{"formula": "BaSrCoF₆", "sg": "P-31c", "xc": "r2SCAN+U", "nearest-neighbour Co–F distance [Å]": 2.06, "nearest-neighbour Sr–F distance [Å]": 2.40, "nearest-neighbour Ba–F distance [Å]": 2.61}